Calculated properties

| Crystal | Method | Remark | Result |
|---|---|---|---|
| Mo(cyclo[CCHCHCHCHCH]) adsorbed on Si-terminated Mo5Si3(110) | optB88-vdW//rev-vdW-DF2 | the same calculation in rev-vdW-DF2 missed its lab check | E_f [reference phases: Mo(s), CH4(g), H2(g)] 6.27 eV |
| CNH2_ads on nickel (111) | optB88-vdW//rev-vdW-DF2 | the same calculation in rev-vdW-DF2 missed its lab check | formation energy relative to CH4(g), NH3(g) and H2(g) 0.94 eV |